DFT results

ZnY2BaO5 (Pnma), non-spin-polarized; r²SCAN+U; modulus of elasticity in shear 67.9 GPa; Young's modulus 175 GPa
Ti2HfN4 (Cmcm); r²SCAN+rVV10; modulus of elasticity in shear 173 GPa; Young's modulus 429 GPa
CrK2OF5 (Cmcm); r²SCAN+U; modulus of elasticity in shear 10 GPa; Young's modulus 27 GPa
Hg3AgY4 (I4/mmm); r²SCAN+rVV10; modulus of elasticity in shear 33 GPa; Young's modulus 86 GPa
ZnMgTeS (P3m1); r²SCAN+rVV10; modulus of elasticity in shear 21 GPa; Young's modulus 55 GPa
MgAg2SiSe4 (Pc); r²SCAN+rVV10; modulus of elasticity in shear 13 GPa; Young's modulus 37 GPa
SnAl2CaAs4 (I-42m); r²SCAN+rVV10; modulus of elasticity in shear 17 GPa; Young's modulus 47 GPa
W5Nb11 (Pm-3m); r2SCAN meta-GGA; modulus of elasticity in shear 41 GPa; Young's modulus 115 GPa
ordered In0.875Al0.125P (F-43m); r²SCAN+rVV10; modulus of elasticity in shear 35 GPa; Young's modulus 92 GPa
Cs3Au4 (Immm); r2SCAN meta-GGA; modulus of elasticity in shear 7 GPa; Young's modulus 20 GPa
Nb2Ni4O9 (P-3c1); r²SCAN+U; modulus of elasticity in shear 71 GPa; Young's modulus 188 GPa
ordered GaAs0.25P0.75 (Amm2); r²SCAN+rVV10; modulus of elasticity in shear 55 GPa; Young's modulus 136 GPa